## triclinic Al₂₃VTe₁₄S₂₂ (P1), (010) facet
r2SCAN meta-GGA results
remark: on the second side of (010), N next to Al, H to Te
energy barrier for NH₃ dissociation from the molecularly adsorbed state (r²SCAN): 1.35 eV
transition-state energy ETS for dissociative adsorption of NH₃ (r²SCAN): -0.58 eV
NH₃ dissociated-state energy with the fragments next to each other (r2SCAN meta-GGA): -0.98 eV

## monoclinic ordered Ca₂Sn₀.₅Ge₀.₅ (P2₁/m), (100) facet
r2SCAN meta-GGA results
remark: on (100), N next to Ca, H to Ca and Ge
energy barrier for NH₃ dissociation from the molecularly adsorbed state (r²SCAN): 0.76 eV
transition-state energy ETS for dissociative adsorption of NH₃ (r²SCAN): -0.05 eV

## orthorhombic UHf₃C₄ (Cmmm), (201) facet
r2SCAN meta-GGA results
remark: on (201), N next to U, H to C and U
energy barrier for NH₃ dissociation from the molecularly adsorbed state (r²SCAN): 0.78 eV
transition-state energy ETS for dissociative adsorption of NH₃ (r²SCAN): -0.09 eV

## hexagonal Sc₃Ni₁₃B₂ (P6/mmm), (0001) facet
r2SCAN meta-GGA results
remark: on the ScNi2 side of (0001), N next to Ni and Sc, H to Ni
energy barrier for NH₃ dissociation from the molecularly adsorbed state (r²SCAN): 0.80 eV
transition-state energy ETS for dissociative adsorption of NH₃ (r²SCAN): -0.3 eV

## cubic TiFe₃Co₈Ge₄ (Pm3̄m), (110) facet
r2SCAN meta-GGA results
remark: on the TiFeCo4Ge2 side of (110), N next to Ti, H to Co and Ti
energy barrier for NH₃ dissociation from the molecularly adsorbed state (r²SCAN): 0.84 eV
transition-state energy ETS for dissociative adsorption of NH₃ (r²SCAN): -0.36 eV

## CaAgGe (Pnma), (100) surface
r2SCAN meta-GGA results
remark: on (100), N next to Ca, H to Ca and Ge
energy barrier for NH₃ dissociation from the molecularly adsorbed state (r²SCAN): 0.74 eV
transition-state energy ETS for dissociative adsorption of NH₃ (r²SCAN): -0.22 eV

## orthorhombic BeAl₄As₄Te (Imm2), (100) facet
r2SCAN meta-GGA results
remark: on (100), N next to Al, H to As
energy barrier for NH₃ dissociation from the molecularly adsorbed state (r²SCAN): 1.00 eV
transition-state energy ETS for dissociative adsorption of NH₃ (r²SCAN): -0.68 eV
NH₃ dissociated-state energy with the fragments next to each other (r2SCAN meta-GGA): -0.99 eV

## Ba2ZnGa (P21/m), (10-1) surface
r2SCAN meta-GGA results
remark: on (10−1), N next to Ba, H to Ba and Ga
energy barrier for NH₃ dissociation from the molecularly adsorbed state (r²SCAN): 0.73 eV
activation barrier Ea for dissociative adsorption of NH₃(g) calculated with the r2SCAN functional: 0.18 eV
NH₃ dissociated-state energy with the fragments next to each other (r2SCAN meta-GGA): -1.49 eV
transition-state energy ETS for dissociative adsorption of NH₃ (r²SCAN): 0.18 eV